GGA-PBEsol gives monoclinic CuCdCa4O6 [C2/m, No. 12] a magnetic moment of 0.08 μB/atom.
r²SCAN gives tetragonal Zr6CB5 [P4/mmm, No. 123] (at the lattice parameters of Zr6CN5) a density of states within about 0.4 eV of the Fermi level of 0.443 states/eV per atom.